Simulation summary

With PET-OMat-S (machine-learned potential), we obtain for Al3Ga3Ni2Ru4 (space group I4/mmm, tetragonal) a transverse speed of sound in a polycrystal of 3.189 km/s and an elastic Debye temperature of 447.5 K.
With DFT (PBEsol), we obtain for TaIrAuNi (space group I-4m2) a bulk modulus of 269 GPa.
Calculations on Na2PbS3SeZn (space group Cm, monoclinic) with r2SCAN meta-GGA yield a density of 3.869 g/cm³, a mean distance to the nearest neighbour of 2.478 Å, a lattice constant a of 8.007 Å, a lattice constant b of 7.894 Å, a lattice constant c of 7.728 Å and a β of the conventional cell of 119.8 °.
With r2SCAN meta-GGA, we obtain for Mo3Nb2Ti (space group Cmmm, orthorhombic) a density of states within about 0.2 eV of the Fermi level of 1.051 states/eV per atom.
With r2SCAN meta-GGA, we obtain for CrPt5 (space group P4/mmm, tetragonal) a calculated band gap of 0.00 eV.
With DFT (PBEsol), we obtain for AgCd2Zn (space group Pm, monoclinic) a calculated band gap of 0.00 eV.
With SevenNet-l3i5+D3(BJ) (machine-learned potential), we obtain for Zn2CdTeO6 (space group R3) a shear modulus (Hill average) of 41.03 GPa, a Young's modulus (Hill average) of 112.3 GPa, an elastic constant C11 of 230.0 GPa, an elastic constant C12 of 138.1 GPa, an elastic constant C13 of 93.65 GPa and an elastic constant C33 of 188.5 GPa.
With MACE-MPA-0 (machine-learned potential), we obtain for HgAlSeBr (space group Cm) (remark: doubtful) a volume of 34.8 Å³ per atom.
With r2SCAN0, we obtain for hafnon (hafnium silicate) a calculated band gap of 8.49 eV. In experiments on HfSiO4 (amorphous), the band gap is 6.0 eV.
With DFT (PBEsol), we obtain for B3N2P (space group I-4m2, tetragonal) (at 12 GPa) a lowest optical phonon at the zone centre (negative if imaginary) of 349.1 cm⁻¹.
With SevenNet-0+D3(BJ) (machine-learned potential), we obtain for AuS2Cl (space group C2221) an energy of formation of -0.23 eV per atom.
Calculations on SnSiGe2 (space group P3m1) (+1% biaxial strain in the (0001) plane) with HLE17 yield a calculated band gap of 0.00 eV.
With r2SCAN meta-GGA, we obtain for Al3BN2P2 (space group P-4m2, tetragonal) (remark: doubtful) a mean electron mass of 0.37 electron masses.
Calculations on BePbSb2 (space group I-42d) with PET-OMAD-S (machine-learned potential) yield a shear modulus (Hill average) of 21.05 GPa, a Young's modulus (Hill average) of 54.85 GPa, an elastic constant C11 of 64.46 GPa, an elastic constant C12 of 38.40 GPa, an elastic constant C13 of 36.71 GPa and an elastic constant C33 of 65.51 GPa.
Calculations on Rh3Ti (space group P63/mmc, hexagonal) with HSE06 hybrid DFT yield a density of states within about 0.2 eV of the Fermi level of 0.551 states/eV per atom.
Calculations on Al4GaInPd4 (space group C2/m, monoclinic) (at 6 GPa) with DFT (PBEsol) yield a density of states within about 0.2 eV of the Fermi level of 0.247 states/eV per atom.